Calculated properties

r²SCAN+U run on CrZrF₆ (chromium zirconium fluoride) (I4/mmm) finished: ab-plane effective electron mass = 1.2 mₑ
r²SCAN+rVV10 run on Rb₄Mg₃Br₁₀ (rubidium magnesium bromide) (I4/mmm) finished: ab-plane effective electron mass = 0.33 mₑ, m_e* along c = 1.6 mₑ
r²SCAN+U run on CoAlO₃ (cobalt aluminum oxide) (R-3) finished: ab-plane effective electron mass = 2.7 mₑ, m_e* along c = 1.9 mₑ
r²SCAN+rVV10 run on K2Y2ZrSe6 (C2/m) finished: electron effective mass along the b axis = 0.48 mₑ, conduction-band effective mass 4° off the bc-plane normal = 0.75 mₑ, electron effective mass in a direction tilted 4 degrees from the c axis = 1.6 mₑ
r²SCAN+rVV10 run on Ba2CeThP4 (P2/m) finished: electron effective mass along the b axis = 2.2 mₑ, electron mass 2° off the ab-plane normal = 2.7 mₑ, effective mass of electrons at an angle of 2° to the crystallographic a axis = 3.0 mₑ
r²SCAN run on LaAu₅S₄ (lanthanum gold sulfide) (P-1) finished: effective mass of electrons at an angle of 24° to [1−10] = 0.29 mₑ, electron mass 16° off the ab-plane normal = 0.36 mₑ, effective mass of electrons at an angle of 8° to [110] = 1.1 mₑ
r²SCAN+rVV10 run on Pt(NH3)2(NO2)2 (C2/m) finished: electron effective mass along the b axis = 1.4 mₑ, effective mass of electrons at an angle of 11° to the crystallographic a axis = 2.3 mₑ, electron mass 11° off the ab-plane normal = 5.8 mₑ
r²SCAN+rVV10 run on Hg₂Cr₂O₈·H₂O (C2/c) finished: m_e* along a = 1.4 mₑ, effective electron mass along c* = 8.0 mₑ, electron effective mass along the b axis = 15 mₑ
r²SCAN+U run on CrHfF6 (I4/mmm) finished: ab-plane effective electron mass = 1.4 mₑ
r²SCAN+rVV10 run on Li₂PbGeTe₄ (Cm) finished: effective mass of electrons at an angle of 10° to the crystallographic a axis = 0.60 mₑ, electron effective mass along the b axis = 0.61 mₑ, electron mass 10° off the ab-plane normal = 0.93 mₑ
r²SCAN+rVV10 run on Ba₃Ag₃InTe₆ (barium silver indium telluride) (Cmc2₁) finished: m_e* along a = 0.14 mₑ, electron effective mass along the b axis = 0.39 mₑ, m_e* along c = 0.47 mₑ
r²SCAN run on Rb₂CuAuF₈ (rubidium copper gold fluoride) (Immm) finished: electron effective mass along the b axis = 1.6 mₑ, m_e* along a = 13 mₑ
r²SCAN+rVV10 run on RbCuMgTe₂ (rubidium copper magnesium telluride) (Cmme) finished: electron effective mass along the b axis = 0.40 mₑ, m_e* along a = 0.46 mₑ, m_e* along c = 0.49 mₑ
r²SCAN run on Y2UPuO8 (Pmmm) finished: m_e* along a = 1.2 mₑ, electron effective mass along the b axis = 24 mₑ
r²SCAN+rVV10 run on CaPb₂SnS₄ (calcium lead tin sulfide) (P2/m) finished: electron effective mass along the b axis = 0.098 mₑ, effective mass of electrons in the [101] direction = 0.14 mₑ, effective mass of electrons in the [10−1] direction = 0.64 mₑ
r²SCAN run on Zn₂OSe (I-42d) finished: ab-plane effective electron mass = 0.15 mₑ, m_e* along c = 0.13 mₑ
r²SCAN+U+rVV10 run on MnGa₂Br₆Cl₂ (C2/m) finished: conduction-band effective mass along the bc-plane normal = 0.38 mₑ, electron effective mass along the b axis = 0.59 mₑ, m_e* along c = 0.76 mₑ
r²SCAN run on In₂CrTeO₈ (Cmmm) finished: electron effective mass along the b axis = 12 mₑ, m_e* along a = 13 mₑ
r²SCAN+rVV10 run on C₁₀H₉F₃N₂O (P2₁) finished: effective mass of electrons at an angle of 3° to the crystallographic a axis = 2.8 mₑ, electron effective mass along the b axis = 13 mₑ, electron mass 3° off the ab-plane normal = 23 mₑ
r²SCAN+U run on Ag₃CoF₆ (silver cobalt fluoride) (P2₁/c) finished: m_e* along a = 50 mₑ
r²SCAN run on K₃SiF₇ (P4/mbm) finished: ab-plane effective electron mass = 0.55 mₑ, m_e* along c = 0.56 mₑ
r²SCAN run on ErPaV₂O₈ (erbium protactinium vanadium oxide) (I-4) finished: ab-plane effective electron mass = 9.5 mₑ, m_e* along c = 10 mₑ
r²SCAN run on PdCrTiO6 (P42nm) finished: ab-plane effective electron mass = 3.0 mₑ, m_e* along c = 3.8 mₑ
r²SCAN+U+rVV10 run on TlCaTiBr₆ (thallium calcium titanium bromide) (C2/c) finished: effective mass of electrons at an angle of 5° to [101] = 3.9 mₑ, effective mass of electrons at an angle of 29° to [10−1] = 6.1 mₑ, electron effective mass along the b axis = 7.6 mₑ
r²SCAN+rVV10 run on C₄H₁₂Cl₃N₄O₂Rh (P-1) finished: conduction-band effective mass 16° off the bc-plane normal = 6.3 mₑ, effective mass of electrons at an angle of 13° to [011] = 10 mₑ
r²SCAN+rVV10 run on Cs₂TlBr₅ (cesium thallium bromide) (Pnma) finished: electron effective mass along the b axis = 0.28 mₑ, m_e* along c = 0.85 mₑ, m_e* along a = 1.2 mₑ
r²SCAN+rVV10 run on Rb₃ScU₂Se₆ (rubidium scandium uranium selenide) (C2/m) finished: electron effective mass along the b axis = 0.26 mₑ, m_e* along a = 0.27 mₑ, effective electron mass along c* = 0.84 mₑ
r²SCAN+rVV10 run on HgBeTe₂ (mercury beryllium telluride) (Pmc2₁) finished: electron effective mass along the b axis = 0.21 mₑ, m_e* along c = 0.30 mₑ, m_e* along a = 0.50 mₑ
r²SCAN+rVV10 run on C₁₃H₁₈N₄O₃S (P-1) finished: effective mass of electrons at an angle of 11° to the crystallographic a axis = 2.2 mₑ, electron mass 11° off the ab-plane normal = 9.9 mₑ, m_e* at 6° from the (010) plane normal = 33 mₑ
r²SCAN+U run on CrGeIrO₆ (P4₂nm) finished: ab-plane effective electron mass = 0.66 mₑ, m_e* along c = 4.1 mₑ
r²SCAN+rVV10 run on C₈H₂₀Cu₄N₂O₁₈P₄ (P-1) finished: conduction-band effective mass 6° off the bc-plane normal = 26 mₑ
r²SCAN run on RaGaAtO₆ (P312) finished: ab-plane effective electron mass = 0.57 mₑ, m_e* along c = 0.75 mₑ